{"compound": "non-crystalline InGaZnO4", "system": "In atom (neighbours O at 2.09, 2.10, 2.11, 2.11 and 2.18 Å; nearest metal In at 3.05 Å; 2.42 Å from the defect) at an O vacancy (charge +2; the missing O was bonded to 2 In, 1 Ga and 1 Zn; nearest metals Ga at 2.2 Å, Zn at 2.4 Å, In at 2.4 Å, In at 3.0 Å and Zn at 3.4 Å)", "method": "r2SCAN", "remark": "such values missed their lab check, which had only other elements; a learned potential made the glass", "¹¹⁵In quadrupole coupling C_Q (eQV_zz/h) [MHz]": 140, "η_Q": 0.60}